Calculated properties

compound & system & functional & remark & zero-point vibrational energy [eV] \\
\hline
gaseous PdF2 & name: palladium difluoride & ωB97X-D3(BJ) & a ground state's spin is unsure & 0.088 \\